B3LYP-D4/C-PCM predicts that the fourth intermediate in the aqueous cleavage of the Si-O bond of Si(NH2)2(OH)-OSiH3 (a cluster model of silicon oxynitride) by H3PO4 (3 further explicit waters, etchant at 1 mol/L, associative path; at this point: adduct) has an interatomic distance r(Si-O) for the bond to the departing group of 1.881 Å.
RPBE//rev-vdW-DF2 predicts that the reaction MoBr4* + SiI3* → MoBr3* + SiBrI3* on Si-terminated Mo3Si(110) has an Ea relative to separately adsorbed reactants of 1.12 eV.
r2SCAN + Landauer transport gives H guest atoms at the symmetric (10-13)[1-210] tilt boundary of hcp Ru (interstitial dopant, areal concentration 4.5×10¹⁸ m⁻²) (remark: this method missed its lab check on pure metals' clean boundaries; may not be converged) a solute-induced increase in specific grain boundary resistance of 0.026 fΩ m², an AR of 0.344 fΩ m², an average electron reflection coefficient of 37.7 % and a ballistic Landauer conductance per unit area of 1.094 ×10¹⁵ S/m².
CCSD(T)//ωB97X-D3(BJ) predicts that the gas-phase electron-impact dissociative ionization e + OsO3 → OsO2⁺ + O + 2e (remark: not checked against measurements; some of this molecule's thresholds have a large triples correction) has a reaction threshold energy from thermochemistry at 0 K of 16.06 eV.
DLPNO-CCSD(T)/CBS//B3LYP-D4 plus ωB97M-V/SMD solvation gives OH⁻-mediated Si–N bond breaking in the Si(NH2)2(OH)-NH2 cluster model of silicon nitride in water (associative attack at 1 molar etchant, with 3 more water molecules included explicitly) (remark: this method missed its lab check; the change with temperature is unreliable; ωB97M-V's Si-N barriers are far below those from measured etch rates) a decadic logarithm of the Eyring–Polanyi rate per bond in s⁻¹ at 80 °C with etchant at 1 mol dm⁻³ of 1.0.
RPBE + harmonic transition-state theory on rescaled rev-vdW-DF2 geometries and vibrations gives inward migration of atomic nitrogen at the (111) surface of rhodium (5.3 N/nm² (3/cell), weakest-bound adatom, surface → subsurface (≤ 2.15 Å deep), most stable site of each, rest on the surface) (remark: not checked against measurements) a log10 of the rate coefficient in 1/s at 200 °C of -7.5, a log10 of the rate coefficient in 1/s at 300 °C of -3.9 and a log10 of the rate coefficient in 1/s at 400 °C of -1.4.
ωB97M-V//ωB97X-D3(BJ) predicts that gas-phase dissociative attachment (e + NiCl2(OH2) → Cl + NiCl(OH2)⁻, anion made up of weakly associated fragments) (remark: not checked against measurements; a ground state's spin is unsure) has a reaction threshold energy from thermochemistry at 0 K of 2.75 eV.
ωB97M-V//ωB97X-D3(BJ) gives the gas-phase dissociative ionization e⁻ + ScI2(OH) → ScI(OH) + I⁺ + 2 e⁻ (remark: not checked against measurements; includes a large, rough spin-orbit shift) a reaction threshold energy from thermochemistry at 0 K of 13.94 eV.
TASK on r2SCAN geometries predicts that Sb-doped Ge (Fd-3m, 2.0×10²⁰ cm⁻³, 0.463 at.% substitutional Sb) (periodic dopants in the neutral charge state, undoped r2SCAN lattice vectors, spin-orbit effects omitted, bottom of the conduction band taken at L) (remark: the same calculation in HSE06 missed its lab check; the band edge that is followed isn't the host's outermost in this method) has a computed dopant-induced band-gap change ΔEg between host-derived band edges of -0.006 eV.
DFT (r2SCAN) gives heavily Sn-doped 4H-SiC (P6_3mc) with 6.25% substitution on the Si sublattice (3.0×10²¹ cm⁻³) (neutral dopants periodically arranged on hexagonal sites (4 C neighbors, symmetry 3m), undoped lattice constants from r2SCAN, SOC omitted) (remark: not checked against measurements; another form is close in energy, and other methods may prefer it) a shift on doping of the fourth-lowest level into which the conduction band edge splits of 0.345 eV and a spectral weight of the fourth-lowest level into which the conduction band edge splits of 9 %.
hybrid DFT (HSE06) predicts that platinum replacing silicon (Pt_{Si}) in zinc-blende Si0.5Ge0.5 (ordered-alloy cell, N↑ − N↓ equivalent to 1 μB with defect charge -1 and 0 μB with defect charge -2) (remark: the same atoms are lower as another defect; the spin is unsure; such barriers missed their lab check, and real ones can be far lower) has a classical electron capture barrier at charge -1 from the configuration coordinate diagram of 0.03 eV, a Marcus electron-capture barrier, q = -1 of 0.03 eV and a Marcus hole-capture barrier, q = -2 of 1.55 eV.
transition-state theory on HSE06-D3(BJ)//r2SCAN+rVV10 with a ωB97M-V cluster correction predicts that the etch step (*Si)SiF3 + HCl(g) → *SiH + SiClF3(g) (HCl breaking the last Si-Si back bond; once the site has reacted with 2 F2) on Si(100)-(2×1), with one F on each dimer atom (1.18 nm² cell) (remark: r2SCAN+rVV10 missed its lab check on barriers) has a decadic logarithm of the barrier-crossing frequency per vacant site in s⁻¹ from the gas at 1 Torr and 25 °C of -28.2, a decadic logarithm of the barrier-crossing frequency per vacant site in s⁻¹ from the gas at 1 Torr and 250 °C of -14.9, a decadic logarithm of the barrier-crossing frequency per vacant site in s⁻¹ from the gas at 1 Torr and 600 °C of -7.8 and a log₁₀[k(25 °C)/s⁻¹] for reaction from the adsorbed complex of -21.1.
HSE06 on r2SCAN geometries predicts that a Ga atom (bonded to 4 O at 1.82 to 1.94 Å) in non-crystalline In–Ga–Zn oxide with [In]:[Ga]:[Zn] = 1:2:1 (non-defective cell, melt-quench realization 3) (remark: such values missed their lab check; a learned potential made the glass) has a ⁷¹Ga quadrupole coupling C_Q (eQV_zz/h) of 21.0 MHz.
DFT (r2SCAN) gives Tc on Ga's site in zinc-blende GaP (F-43m) (net spin 1 μB at charge +1 and 0 μB at charge 0) (remark: such values missed their lab check) a Franck–Condon energy EFC in final charge state +1, from the ground-state geometry of initial charge state 0 of 0.08 eV, a Huang-Rhys parameter for charge state +1, from the relaxed geometry of charge state 0 of 2.9, an energy of the effective phonon mode at charge +1, 1D configuration coordinate for the +1/0 transition of 23 meV, a Franck–Condon energy EFC in final charge state 0, from the ground-state geometry of initial charge state +1 of 0.08 eV, a Huang-Rhys parameter for charge state 0, from the relaxed geometry of charge state +1 of 2.9 and an energy of the effective phonon mode at charge 0, 1D configuration coordinate for the +1/0 transition of 24 meV.
rev-vdW-DF2 gives single Fe atom on freestanding 1H-TaS2 monolayer with one S vacancy in the top S layer (adsorption geometry, approach from the underside) a QTAIM charge of Fe of 0.47 e, a shortest Fe–S distance d_min of 2.17 Å and a shortest Fe–Ta distance d_min of 2.69 Å.
rev-vdW-DF2//PBE0-D3(BJ) predicts that the gas-phase reaction Hf(N(CH3)2)3Cp → Hf(N(CH3)2)3 + Cp (remark: not checked against measurements) has a molar enthalpy of reaction at 298 K of 393.5 kJ/mol.
DFT (r2SCAN) gives missing O atom with S added, near the boundary of amorphous SiO2 on amorphous InGaZnO4 (model 2) (depth in a-InGaZnO4 = 3.2 Å, relative to interface 1) (remark: one site in one model; shallow levels aren't counted) a Fermi-level-independent charge state in the band gap of amorphous InGaZnO4 of 0.00 e.
PBEsol (partly with r2SCAN force constants) + T-matrix and Boltzmann transport gives molybdenum replacing gallium (Mo_{Ga}) in α-gallium nitride (charge state +1, 2 unpaired electrons, free-carrier scattering neglected, defect concentration 1 × 10²⁰ cm⁻³) (remark: the same calculation in r2SCAN missed its lab check on dopants that give free carriers; the defect's scattering is probably a little low; leaves out scattering by the defect's spin or reorientation; from a small supercell, whose images affect the defect strongly) an average inverse phonon lifetime due to defects at 1 THz of 0.083 ns⁻¹, an average inverse phonon lifetime due to defects at 1.5 THz of 0.50 ns⁻¹, an average inverse phonon lifetime due to defects at 2 THz of 2.3 ns⁻¹, an average inverse phonon lifetime due to defects at 3 THz of 70 ns⁻¹, an average inverse phonon lifetime due to defects at 4 THz of 64 ns⁻¹ and an average inverse phonon lifetime due to defects at 6 THz of 32 ns⁻¹.
transition-state theory on r2SCAN+rVV10 (no better than guessing on published processes) predicts that the initial uptake of (2,4-dimethylpentadienyl)(ethylcyclopentadienyl)ruthenium with no inhibitor on clean TiN(100) versus amorphous SiO2 with a surface OH density of 4.1 per nm² (at 10 Pa precursor) (remark: this method missed its lab check on sticking probabilities; first steps on ideal surfaces, not a film's selectivity; one patch of a glass that a learned potential made; the limits are for a further step that takes 1 s or no time; the slab has a lower form; this approach missed its lab check on selectivity; uptake on SiO2 is rough; uptake on TiN(100) may be too high) has a lower-bound log₁₀ uptake-rate ratio, TiN(100)/SiO2, at 150 °C of -6.9, a lower-bound log₁₀ uptake-rate ratio, TiN(100)/SiO2, at 250 °C of 0.0, a lower-bound log₁₀ uptake-rate ratio, TiN(100)/SiO2, at 350 °C of -2.7, an upper limit of log10 of the uptake rate on TiN(100) over that on SiO2 at 150 °C of 3.4, an upper limit of log10 of the uptake rate on TiN(100) over that on SiO2 at 250 °C of 2.6 and an upper limit of log10 of the uptake rate on TiN(100) over that on SiO2 at 350 °C of 1.1.
r2SCAN+rVV10 gives interstitial S inside the layer in free-standing monolayer 1T-PtS2 (remark: depends on the cell's size; the same atoms are lower as another defect; not checked against measurements) a binding energy of the free neutral atom to the sheet (positive if bound) of -0.58 eV.
ωB97M-V//ωB97X-D3(BJ) predicts that the gas-phase dissociative ionization e⁻ + Ni(EtCp)(OH) → Ni(OH)⁺ + EtCp + 2 e⁻ (remark: not checked against measurements) has a reaction threshold energy from thermochemistry at 0 K of 11.75 eV.
r2SCAN-D4/SMD//B3LYP-D4 predicts that the aqueous cleavage of the Ge-F bond of [GeF5-F]²⁻ by acid hydrolysis with H3O⁺ (1 M etchant, +3 explicit H2O, dissociative route) (remark: this method missed its lab check) has a G(reactant complex) − G(separated reactants) at 25 °C of -7.9 kJ/mol, a Gibbs energy of the first transition state relative to the separated reactants (Ge-F breaks and H transfer, 25 °C) of 56.7 kJ/mol, a G(intermediate) − G(separated reactants) at 25 °C (bond cleaved, no new bond in its place) of 54.4 kJ/mol, a ΔG‡(TS2) with respect to the separated reactants for Ge–O bond formation at 25 °C of 60.1 kJ/mol and a ΔG of the product complex vs. separated reactants (25 °C) of 4.8 kJ/mol.
RPBE//rev-vdW-DF2 predicts that the reaction Ti(NH3)F2* → Ti(NH3)F* + F* on N/Ti-terminated TiN(100) (remark: this method puts whole depositions too far uphill) has a reaction energy at infinite separation of the adsorbed species of 1.31 eV.
r2SCAN+rVV10//rev-vdW-DF2 gives cyclo[C(CCH2)CHCHCHCH] adsorbed on Al/Ir-terminated IrAl(110) (remark: the same calculation in rev-vdW-DF2 missed its lab check on binding energies) an adsorption Gibbs free energy ΔG_ads(T, p) at T = 200 °C and p = 10 Pa, harmonic approximation of -1.99 eV, an adsorption Gibbs free energy ΔG_ads(T, p) at T = 300 °C and p = 10 Pa, harmonic approximation of -1.66 eV and an adsorption Gibbs free energy ΔG_ads(T, p) at T = 400 °C and p = 10 Pa, harmonic approximation of -1.35 eV.